formula & space group & method & result \\
\hline
Zn16Ge8Si7BN32 & P1 & r2SCANh & calculated Eg (with SOC) 0.96 eV; ρ 5.57 g/cm^3; energy relative to the most stable decomposition products 49 meV atom⁻¹ \\
SiBr2Cl2 & P21/c & hybrid DFT (HSE06) & calculated direct gap Eg^dir 5.95 eV; calculated Eg (with SOC) 5.85 eV \\
Cu2MgSnTe4 & I-42m & r2SCAN with spin-orbit coupling & r2SCAN valence-band split-off energy 0.474 eV; spin splitting at the top of the valence band with the r2SCAN meta-GGA 14 meV; VBM k-linear spin-splitting strength (r2SCAN+SOC) 0.26 eV Å; Rashba contribution to the spin texture at the valence band edge (r2SCAN) 0.00 %; fraction of the valence-band-edge spin texture along a single axis (r2SCAN) 50 % \\
(112)-oriented Cd3Zn12RuSe16 surface & I-42m & DFT (r2SCAN) & surface energy 0.57 J/m^2 \\